Computed values

1. clean Ru(0001), tetrakis(dimethylamido)hafnium adsorbed on a full inhibitor layer of benzaldehyde (bound by benzaldehyde → C7H5O* + ½ H2; 2.5 per nm²), less one molecule per cell,, 1.57 nm² periodic slab model: r2SCAN+rVV10 (remark: not checked against measurements; the inhibitors move aside, over an unknown barrier) molecular adsorption energy (negative if bound) -0.93 eV
2. clean TiN(100), bis(ethylcyclopentadienyl)ruthenium adsorbed on a full inhibitor layer of hexamethyldisilazane (bound by SiMe3(NHSiMe3) → Si2C6H18N* + ½ H2; 1.7 per nm²), 1.78 nm² periodic slab model: r2SCAN+rVV10 (remark: its electronic state is in doubt) shortest distance from the molecule's H to the surface's Ti 2.71 Å, height of the precursor's Ru above the undisturbed layer's top heavy atom 1.7 Å, net Bader charge of the adsorbed molecule -0.01 e
3. reaction EtCpH* → (EtCp)* + H* on Ni-terminated δ-Ni2Si(100) (axes b < a < c), EtCpH: 1-ethylcyclopentadiene: harmonic transition-state theory on rev-vdW-DF2 (remark: this method missed its lab check on barriers) log10 of the forward rate constant in s⁻¹ (200 °C) 6.2, log10 of the forward rate constant in s⁻¹ (300 °C) 7.5, log10 of the forward rate constant in s⁻¹ (400 °C) 8.4, log10 of the backward rate constant in s⁻¹ (300 °C, per site at unit coverages) 7.8, log10 of the reaction probability per collision from the gas (300 °C) 0.0
4. asymmetric 54.0° grain boundary (-2 -11 8)/(-4 -1 2) (Σ63) in L12 Al3Sc: RPBE (remark: not checked against measurements) grain boundary energy 0.97 J/m²
5. initially clean Ge(100)-p(2×2) with buckled dimers after adsorption of 0.8 O atoms per nm², in-plane supercell area: 1.28 nm2: r2SCAN+rVV10 (remark: a rebuilt layer, which a real surface needn't reach) number of broken back bonds in the cell 1
6. wurtzite GaN(0001) slab between two RhAl(110) contacts held at equal potential, 8 cation planes thick, CsCl-type RhAl strained to fit the film, abrupt single-domain model, at the interface that the polarization points toward: r2SCAN+rVV10 (remark: not checked against measurements; the electrode is strained by up to 7.4%) areal density of contacts from the film's Ga to the electrode's Rh 11.4 per nm², shortest length of contacts from the film's Ga to the electrode's Rh 2.51 Å, mean length of contacts from the film's Ga to the electrode's Rh 2.68 Å, areal density of contacts from the film's Ga to the electrode's Al 9.1 per nm², shortest length of contacts from the film's Ga to the electrode's Al 2.87 Å, mean length of contacts from the film's Ga to the electrode's Al 2.89 Å
7. Si3N4, N PKA, β-Si3N4, site on a C3 axis, CN = 3 (Si), 182-atom cell, T = 0 K, E_recoil = 17.2 eV, initial velocity ≈3° off [0001], 87° from a PKA→neighbor bond, impact parameter b = 0.1 Å to N at 2.9 Å along the path, one MD run: r2SCAN molecular dynamics number of vacant N sites left 1, number of vacant Si sites left 0.00, number of atoms left out of place (interstitial, shifted or on another element's site) 2, number of atoms that took a like atom's site 1, final distance of the struck atom from its site 2.7 Å
8. α-Al2O3, Au(i), net charge +1 e: DFT-r2SCAN (remark: such values missed their lab check) initial-state O 1s binding-energy shift from the perfect crystal (one atom 3.0 Å from the defect's centre) 1.27 eV, initial-state O 1s binding-energy shift from the perfect crystal (one atom 3.2 Å from the defect's centre) -0.68 eV, initial-state O 1s binding-energy shift from the perfect crystal (one atom 3.3 Å from the defect's centre) 1.30 eV, initial-state O 1s binding-energy shift from the perfect crystal (one atom 3.4 Å from the defect's centre) -0.12 eV, initial-state O 1s binding-energy shift from the perfect crystal (one atom 4.0 Å from the defect's centre) 0.27 eV